r2SCAN+D3(BJ)-ATM run on CsK₃Au₂Bi₂ (Pm, #6) finished: calculated band gap = 1.01 eV
PBE0 run on xenotime-type GdAsO₄, +2.25% shear, axes [110] and [001] finished: calculated band gap = 6.81 eV
PBEsol run on Li₂PtSn (F4̄3m, #216) finished: calculated band gap = 0.00 eV
HISS run on LaNiO₄ (P1̄, #2), uniaxially strained by -1% along [001] (remark: doubtful) finished: calculated band gap = 3.24 eV
B1WC run on MgZnHfTiN₄ (P2/m, #10) finished: calculated band gap = 1.83 eV
HSE06 run on CuSbSn (P4/nmm, #129) finished: calculated band gap = 0.00 eV
r2SCAN run on Ga₂Al₃P₂As₃ (R3m, #160), lattice parameters set to In₂Al₃P₂As₃ values finished: calculated band gap = 1.23 eV
HSEsol run on HfZrIn (P4/nmm, #129) finished: calculated band gap = 0.00 eV